Calculated properties

The etch step (*AsH)(*F)GaF2 → the surface without it + GaF3(g) (GaF3 leaving; once the site has reacted with 3 HF) on bare GaAs(110) (1.35 nm² cell) was studied in RPBE//r2SCAN+rVV10 (remark: not checked against measurements; it's only for a move to another site), where its energy change to the adsorbed products prior to desorption equals 0.01 eV. [Pd(C₂H₃N₃)(H₂O)₃]²⁺ + C₂H₃N₃ ⇌ [Pd(C₂H₃N₃)₂(H₂O)₂]²⁺ + H₂O in water (ligand, in any protonation state: 1,2,4-triazole) was studied in ωB97M-V/SMD//B3LYP-D4 with 12 explicit outer waters plus a DLPNO-CCSD(T) correction found without them (remark: the same calculation in ωB97M-V/SMD missed its lab check; the method's mean absolute error on like measurements is 2.3 log units), where its log₁₀ K_bind (25 °C) equals 10.5. Within DFT (r2SCAN), interstitial Na at the C core of the Lomer edge dislocation in SiC [F-43m] (Burgers vector 1/2⟨110⟩, line along ⟨110⟩, glide plane (001), core structure: 5/7 ring, one defect per 12.3 Å of line) (remark: this method missed its lab check in Si; the crystal between the cell's cores is strongly sheared) is found to have a segregation energy to the dislocation for charge state +1, sign chosen so that positive means attraction of 4.91 eV. one Rh-for-Si substitution 1.5 Å deep in IrSi(011) with Si termination (b < a < c setting) was studied in RPBE on rescaled rev-vdW-DF2 geometries (remark: the same calculation in rev-vdW-DF2 missed its lab check on pure metals; a whole plane shifted sideways, so it may depend on the slab's size; reference state: a whole plane shifted sideways, so it may depend on the slab's size), where its segregation energy relative to the equivalent site 4.5 Å below the surface (negative if this site is favored) equals -0.44 eV. A Si atom (bonded to 2 H and 2 N, and to 2 Ru of the surface) of intact adsorbed SiH2(NHtBu)2 on Ru(0001) fully covered with fcc-site H (adsorbed at an areal density of 0.63/nm²) was studied in RPBE ΔSCF on r2SCAN+rVV10 geometries (remark: its lab check passed, but had no case like this; at best metastable, as a reacted form is lower), where its Si 2p3/2 core-level binding energy relative to EF (calibrated against one experimental peak) equals 100.68 eV. An O atom (neighbours Ga at 1.86 Å (which has 5 O), Ga at 1.91 Å (4 O), Ga at 1.97 Å (6 O); 2.93 Å from the defect) at an O vacancy with one H 3.3 Å away (charge 0; as H on metal; the missing O was bonded to 3 Ga; the metals nearest to the vacant site are Ga at 1.4 Å, Ga at 1.8 Å, Ga at 2.2 Å, Ga at 3.2 Å and Ga at 3.6 Å) in amorphous indium-gallium oxide (1:5 In:Ga) was studied in DFT (r2SCAN) (remark: not checked against measurements; a learned potential made the glass; this form is never the stable one in HSE06), where its ¹⁷O isotropic hfcc equals -41.9 MHz, its ¹⁷O hyperfine coupling Axx (smallest-magnitude principal value) equals -28.8 MHz, its intermediate-magnitude principal component of the oxygen-17 hyperfine interaction equals -28.9 MHz and its largest-magnitude ¹⁷O A-tensor principal component equals -67.9 MHz. GeCl(OH)₃ + H₂O → Ge(OH)₄ + HCl (gas-phase protonolysis) was studied in CCSD(T)//ωB97X-D3(BJ) (remark: the same calculation in ωB97M-V missed its lab check on activation energies; its basis overbinds saddles with such heavy atoms, so the barrier is probably too low), where its H(TS) − H(separated reactants) at 298 K on the singlet (S = 0) surface equals 46.1 kJ mol⁻¹. Within HSE06 on r2SCAN geometries, an Ag atom inserted into amorphous Zr₂Al₂O₇ (EF halfway between the valence and conduction band edges) (remark: not checked against measurements; a learned potential made the glass) is found to have a lowest-energy charge state of 1 e. Within DFT (r2SCAN), interstitial oxygen near the interfaces of a HfO₂/SiO₂ bilayer dielectric on Si(001) (0.8 Å into the Si from interface 1, the upper (001) face of Si against SiO2, bonded to 2 Si at charge 0, bonded to 2 Si at charge -2, Fermi level at the VBM of Si, against O2 molecules) (remark: one site in one model; the defect moves or rebonds away from this site; not converged with the cell's size; its depth differs with its charge; not checked against measurements) is found to have a formation energy for a defect charge of -2 of -2.55 eV. The reaction Si-O + H2S → Si-SH + H-O of one molecule with one Si-O bond in amorphous HfSiO4 (at one 1.66 Å bond picked as typical, with the attacked Si bonded to 4 O, and the leaving O to 1 Si and 2 Hf at angles of 100° and 101° to the bond, before the molecule comes) was studied in r2SCAN+rVV10 (remark: a learned potential made the glass), where its q_Bader(attacked Si) equals 3.21 e and its Bader charge on the leaving O atom equals -1.45 e. An In atom (bonded to 6 O; 2.80 Å from the defect) at an O vacancy holding two H (charge 0; as two H on metals; the missing O was bonded to 3 In and 1 Zn; nearest metals In at 2.0 Å, Zn at 2.3 Å, In at 2.5 Å, In at 2.5 Å and Zn at 2.6 Å) in a-In–Ga–Zn–O with cation ratio In:Ga:Zn = 2:1:3 was studied in HSE06 on r2SCAN geometries (remark: such values missed their lab check, which had only other elements; a learned potential made the glass), where its ¹¹⁵In quadrupolar coupling constant C_Q equals -222 MHz. Within RPBE//rev-vdW-DF2, the reaction Mo((CH3)3CN)2(N(CH3)2)2* → Mo((CH3)3CN)(N(CH3)2)2* + (CH3)3CN* on Si-terminated tetragonal MoSi2(112) precovered with 2.4 N(CH3)2 per nm² (surface cell area 1.65 nm²) (remark: the surface itself rearranges; the layer rearranges into a higher form than its reference, and a lower one may exist; the clean surface was searched harder than the layer; it binds differently on the clean surface; the clean surface's value is doubtful) is found to have a change in apparent activation energy relative to the clean surface, both measured from the gas phase of 2.70 eV. An O atom (bonded to 3 In at 2.02 to 2.12 Å) in amorphous indium-zinc oxide (2:1 In:Zn) (pristine, quenched model 5) was studied in DFT (r2SCAN) (remark: such values missed their lab check; a learned potential made the glass), where its ¹⁷O quadrupolar coupling constant C_Q equals 4.67 MHz and its quadrupolar asymmetry parameter ηQ equals 0.73. A surface O atom (bonded to 3 Cu, and to Al of the adsorbate; 0.4 Å below the adsorbate-free surface's top heavy atom) beside reacted AlMe3 (split into CH3Al (on O), CH3 (on O) and CH3CuO (with CuO from the slab, with no bond to the surface)) on clean Cu₂O(111) surface (adsorbed at an areal density of 0.81/nm²) was studied in PBEsol ΔSCF on r2SCAN+rVV10 geometries (remark: its lab check passed, but had no case like this; another termination may be more stable; the surface is metastable, as it has a lower form; includes a rearrangement of the slab; other products may be lower), where its O 1s binding energy (referenced to the vacuum level of the adsorbate-free surface, calibrated to one measured line) equals 535.94 eV and its O 1s binding energy shift relative to the substrate peak equals -0.07 eV. A Si atom (in C2H5OSi; bonded to O, and to 3 O of the surface) of the adsorbed product of the step O-H* + (O)2Si(OEt)2* → (O)3Si(OEt)* + EtOH (earlier: Si(OEt)4 binds at O-H and loses OEt as EtOH, then the grafted group loses OEt as EtOH to another O-H) on amorphous SiO₂ with 4.1 OH groups/nm² (adsorbed at an areal density of 0.69/nm²) was studied in r2SCAN on r2SCAN+rVV10 geometries (remark: one small patch, and a learned potential made the glass; the surface is metastable, as it has a lower form; the product may have lower forms), where its Bader charge on Si in the ground state equals 3.21 e, its q_Bader(Si) with the core hole (hole charge included) equals 3.42 e and its change in adsorbate Bader electron population from the ground state to the core-hole state (overestimates electron transfer) equals 0.56. An O atom (bonded to 3 In and 1 Ga; 2.79 Å from the defect) at an O vacancy (charge 0; the missing O was bonded to 2 Ga and 1 Zn; nearest metals Ga at 1.5 Å, Ga at 1.7 Å, Zn at 2.1 Å, Ga at 3.2 Å and In at 3.5 Å) in a-In–Ga–Zn–O with cation ratio In:Ga:Zn = 10:1:1 was studied in HSE06 on r2SCAN geometries (remark: such values missed their lab check; a learned potential made the glass; it may ionize in a larger cell), where its ¹⁷O quadrupolar coupling constant C_Q equals -2.36 MHz.